orthorhombic Al₃K₃Cs₆H₄F₁₄ in #71 was studied in HSE06 hybrid DFT, where its calculated least direct gap equals 5.21 eV and its calculated band gap with spin-orbit coupling equals 5.20 eV.